[GGA-PBEsol] MoGeSi (I4mm): compression modulus = 199 GPa
[HSE06] Ga3AsSb2 (I-4m2), (100) surface, 6.3 Å film: VBM depth below vacuum = 4.97 eV